Computed values

AuNi5Te8 (I-4m2), neutral Te vacancy (next to 4 Ni), 28-atom cell, from the pure elements
functional: optB88-vdW
remark: doubtful: it includes the strain energy of another functional's geometry
formation enthalpy: 1.91 eV

HfSn$_2$GeO$_8$ (Immm), Ge$_{Sn}^{0}$ defect, vs. pure elements, 24 atoms/cell
functional: DFT (PBEsol)
formation enthalpy: 0.43 eV

Bi$_5$SbSe$_3$Te$_6$, V$_{Te}^{0}$ defect (site 5 of 6) in a sheet, vs. pure elements, 30 atoms/cell
functional: DFT-LDA
remark: doubtful: it includes the strain energy of another functional's geometry
formation enthalpy: 1.74 eV

Rb$_5$AgSb$_2$ (R$\bar{3}$m), V$_{Ag}^{0}$ defect, vs. pure elements, 32 atoms/cell
functional: PBEsol+D3(BJ)
remark: doubtful: it includes the strain energy of another functional's geometry
formation enthalpy: 0.87 eV

NbMnAu$_2$ (P4/mmm), B$_{i}^{0}$ defect, vs. pure elements, 32 atoms/cell
functional: hybrid DFT (HSE06)
remark: doubtful: it includes the strain energy of another functional's geometry
formation enthalpy: 2.75 eV

Ti6TaAlC4 (P-6m2), neutral Ti vacancy (site 2 of 3), 48-atom cell, from the pure elements
functional: DFT (r2SCAN)
formation enthalpy: 5.19 eV

USbTe (P4/nmm), neutral Sb vacancy, 24-atom cell, from the pure elements
functional: BEEF-vdW
formation enthalpy: 1.16 eV

Al$_6$P$_3$As$_2$Sb (Cm), As$_{P}^{0}$ defect (site 2 of 3), vs. pure elements, 72 atoms/cell
functional: MS0
remark: doubtful: it includes the strain energy of another functional's geometry
formation enthalpy: 0.25 eV

TiCoNiZn (F$\bar{4}$3m), V$_{Zn}^{0}$ defect, vs. pure elements, 32 atoms/cell
functional: PET-OMat-S (machine-learned potential)
formation enthalpy: 2.26 eV

Sr$_3$PdGa$_3$ (P$\bar{1}$), V$_{Sr}^{0}$ defect (next to 5 Ga and 3 Pd), vs. pure elements, 28 atoms/cell
functional: PET-MAD-S 1.6 (machine-learned potential)
formation enthalpy: 2.16 eV

Li$_4$NpO$_5$ (I4/m), H$_{i}^{0}$ defect, vs. pure elements, 30 atoms/cell
functional: MACE-MPA-0 (machine-learned potential)
formation enthalpy: 0.17 eV

Mg$_3$Cd$_5$Se$_8$ (Pm), V$_{Se}^{0}$ defect (site 4 of 6), vs. pure elements, 32 atoms/cell
functional: DFT (PBEsol)
formation enthalpy: 3.00 eV

InGa$_2$Al$_2$P$_5$ (I$\bar{4}$m2), Cu$_{i}^{0}$ defect, vs. pure elements, 30 atoms/cell
functional: rev-vdW-DF2
remark: doubtful: it includes the strain energy of another functional's geometry
formation enthalpy: 2.00 eV

SrCa3Zn8 (P3m1), neutral H interstitial, 36-atom cell, from the pure elements
functional: PET-OMat-S (machine-learned potential)
formation enthalpy: -0.01 eV

Fe$_2$Pt (Fd$\bar{3}$m), V$_{Fe}^{0}$ defect, supercell size: 24 atoms, chemical potential limit: Pt-rich
functional: PET-OMat-S (machine-learned potential)
formation enthalpy: 0.38 eV

SrCaAgBi (F-43m), neutral Ag-on-Ca antisite, 32-atom cell, from the pure elements
functional: DFT (PBEsol)
formation enthalpy: 1.87 eV

Ga4Al2PAs5 (P1), neutral Al vacancy (site 1 of 2), 24-atom cell, from the pure elements
functional: PET-MAD-S 1.6 (machine-learned potential)
formation enthalpy: 4.17 eV

Ag$_2$CuSiS$_4$ (I$\bar{4}$), V$_{Ag}^{0}$ defect (site 1 of 2), vs. pure elements, 32 atoms/cell
functional: DFT (PBEsol)
formation enthalpy: 0.96 eV

TaMo3Se4Te4 (P1), neutral Se vacancy (site 2 of 4), 24-atom cell, from the pure elements
functional: hybrid DFT (HSE06)
remark: doubtful: it includes the strain energy of another functional's geometry
formation enthalpy: 2.72 eV

Hf$_3$Rh$_2$NiGa$_3$ (P31m), V$_{Rh}^{0}$ defect, vs. pure elements, 27 atoms/cell
functional: DFT (r2SCAN)
formation enthalpy: 2.71 eV

In$_3$Ga$_5$P$_7$As (Cm), P$_{Ga}^{0}$ defect (site 2 of 5), vs. pure elements, 32 atoms/cell
functional: MACE-MPA-0+D3(BJ) (machine-learned potential)
formation enthalpy: 1.81 eV

La$_2$Ni$_4$GeSi$_3$ (P$\bar{4}$m2), V$_{Ni}^{0}$ defect (site 1 of 3), vs. pure elements, 30 atoms/cell
functional: DFT (r2SCAN)
formation enthalpy: 1.57 eV

Cs$_2$PSe$_5$ (P$\bar{1}$), V$_{Cs}^{0}$ defect (8-fold site), vs. pure elements, 32 atoms/cell
functional: r²SCAN+D3(BJ)-ATM+SOC
remark: doubtful: it includes the strain energy of another functional's geometry
formation enthalpy: 4.12 eV

caesium tetrachloroferrate(III) (Pnma), Li$_{i}^{0}$ defect, vs. pure elements, 24 atoms/cell
functional: PET-OMat-S (machine-learned potential)
formation enthalpy: -2.39 eV